Computed values

Ga4Bi3As (P-43m) / HSE06 with spin-orbit coupling / k-space distance between the Weyl points nearest EF (HSE06) 0.00 Å⁻¹ / base-10 logarithm of the electron carrier concentration per cubic centimeter at 300 K, calculated with the HSE06 hybrid functional 20.0